Simulation summary

Calculations on Sc$_3$MgS$_4$ (Pm-3m, cubic) with r2SCAN yield a shear modulus G of 60 GPa and a Young modulus of 150 GPa. With r2SCAN, we obtain for Mn$_5$ZnCu$_2$Te$_8$ (P-4m2, tetragonal) a shear modulus G of 11 GPa and a Young modulus of 32 GPa. With r2SCAN, we obtain for Al$_3$Sc$_2$La$_3$O$_{12}$ (Ia-3d, cubic) a shear modulus G of 83 GPa and a Young modulus of 211 GPa. With r2SCAN, we obtain for Zr$_2$Y$_2$O$_7$ (P-1, triclinic) a shear modulus G of 72 GPa and a Young modulus of 189 GPa. Calculations on Al$_2$Fe$_2$As$_2$O$_9$ (Pbam, orthorhombic) with r2SCAN+U yield a shear modulus G of 62 GPa and a Young modulus of 157 GPa. With r2SCAN+rVV10, we obtain for TaAuCu$_2$Te$_4$ (P-3m1, trigonal) a shear modulus G of 19 GPa and a Young modulus of 52 GPa. Calculations on Al$_4$HfC$_4$ (R3m, rhombohedral) with r2SCAN yield a shear modulus G of 82 GPa and a Young modulus of 215 GPa. With r2SCAN+rVV10, we obtain for HfZnCs$_2$Te$_4$ (C2/c, monoclinic) a shear modulus G of 7 GPa and a Young modulus of 19 GPa.